{"compound": "InGaZnO4 (amorphous, low density, 5.24 g/cm³)", "system": "In atom (bonded to 5 O at 2.01 to 2.23 Å), defect-free quenched configuration #3", "method": "r2SCAN with semicore states", "remark": "such values missed their lab check, which had only other elements; a learned potential made the glass", "quadrupole coupling C_Q of ¹¹⁵In [MHz]": -373}
{"compound": "amorphous indium-gallium oxide (3:1 In:Ga)", "system": "In atom (bonded to 6 O at 2.10 to 2.41 Å) (the higher in coupling of 2 such), defect-free quenched configuration #4", "method": "HSE06 on r2SCAN geometries", "remark": "such values missed their lab check, which had only other elements; a learned potential made the glass", "quadrupole coupling C_Q of ¹¹⁵In [MHz]": 167}